First-principles data

| formula | symmetry | method | cell volume per atom [Å^3/atom] |
|---|---|---|---|
| KMg4InAs4 | I-4m2 | r²SCAN | 26.2 |